DFT results

Within DD-PBE0 on HSE06 geometries, substitutional Rh on the Si site in 4H-carborundum (4H host, h site of the Si sublattice, 0 charge state, spin-1/2, near-Cs symmetry) is found to have a total net spin on carbon atoms of 0.43 electrons, a total net spin on rhodium atoms of 0.40 electrons and a total net spin on silicon atoms of 0.17 electrons.